First-principles data

Compound	System	Theory	Remark	Isotropic ¹¹⁵In hyperfine coupling [MHz]	Principal ¹¹⁵In hyperfine value (smallest in size) [MHz]	Principal ¹¹⁵In hyperfine value (middle in size) [MHz]	Principal ¹¹⁵In hyperfine value (largest in size) [MHz]
amorphous InGaZnO4 of low density (5.53 g/cm³)	In atom (neighbours O at 2.11, 2.14, 2.18 and 2.24 Å; H at 1.85 Å; nearest metal Zn at 2.82 Å; 1.85 Å from the defect) at an O vacancy holding one H (charge 0; as H on metal; the missing O was bonded to 2 In and 1 Ga; nearest metals In at 1.7 Å, In at 2.1 Å, Ga at 2.9 Å, Zn at 3.0 Å and Ga at 3.1 Å)	DFT (r2SCAN)	not checked against measurements; a learned potential made the glass; it may ionize in a larger cell; this method's Ga and In couplings were 30 to 70% too small in two measured radicals; the isotropic part lacks core polarization; this form is never the stable one in HSE06	-4.4	-30.3	-38.7	55.9